Calculated properties

At the r2SCAN level, YZrNi2P2 (P63/mmc, hexagonal) shows a reflectance trough wavelength of 550 nm and a minimum reflectance of the dip of 35 %.
At the r2SCAN level, Sr2Pt3 (Immm, orthorhombic) shows a reflectance trough wavelength of 510 nm and a minimum reflectance of the dip of 39 %.
At the r2SCAN level, CaBiO3 (R-3, rhombohedral) shows a reflectance trough wavelength of 410 nm and a minimum reflectance of the dip of 13 %.
At the r2SCAN level, Ti4CuC2S (P-6m2, hexagonal) shows a reflectance trough wavelength of 510 nm and a minimum reflectance of the dip of 43 %.
At the r2SCAN level, TiIrPtGa (I-4m2, tetragonal) shows a reflectance trough wavelength of 700 nm and a minimum reflectance of the dip of 49 %.
At the r2SCAN level, Ti6MoRu (I4/mmm) shows a reflectance trough wavelength of 420 nm and a minimum reflectance of the dip of 51 %.
At the r2SCAN level, ordered Ba0.5Sr0.5MgSn (P-3m1, trigonal) shows a reflectance trough wavelength of 440 nm and a minimum reflectance of the dip of 44 %.
At the r2SCAN level, Cr3Ni (Cmmm, orthorhombic) shows a reflectance trough wavelength of 560 nm and a minimum reflectance of the dip of 54 %.
According to r2SCAN, CaNiIrGa2 (I-4m2, tetragonal) has a reflectance trough wavelength of 700 nm and a minimum reflectance of the dip of 54 %.
At the r2SCAN level, TiTa4Mo (C2/m, monoclinic) shows a reflectance trough wavelength of 520 nm and a minimum reflectance of the dip of 46 %.
According to r2SCAN, Nb2Ru5Si (Pbam, orthorhombic) has a reflectance trough wavelength of 700 nm and a minimum reflectance of the dip of 54 %.
According to r2SCAN, TiIrCuGa (F-43m, cubic) has a reflectance trough wavelength of 400 nm and a minimum reflectance of the dip of 42 %.